Calculated properties

Formula & Space group & Theory & Remark & Result \\
\hline
RhSBr & C2/m & r2SCAN+rVV10 & - & effective mass of holes at 20° to the a-axis 1.0 m₀; hole effective mass along b 1.8 m₀; effective mass of holes at 20° to the ab-plane normal 2.5 m₀ \\
La2Pd3AuP4 & P-4m2 & DFT (r2SCAN) & metallic, and in good metals electrons carry most of the heat & B/G 2.80; speed of sound (longitudinal) 4.73 km/s; transverse wave speed c$_{T}$ 2.32 km/s; v$_{m}$ 2.61 km/s; θ$_{Debye}$ 294 K; theoretical minimum κ$_{L}$ 0.75 W/m-K \\
Br6 Cs3 K2 Tl1 & C2/m, monoclinic & r2SCAN+rVV10 & - & energy above hull (E$_{hull}$) 36 meV/atom; cohesive energy 3.10 eV/atom; volumetric mass density 3.94 g/cm^3; formation energy with SOC -1.797 eV/atom \\
Ca1 Cr1 Fe1 P2 & I$\bar{4}$m2, tetragonal & DFT (r2SCAN) & - & maximum spin moment within an atomic sphere 2.60 μB \\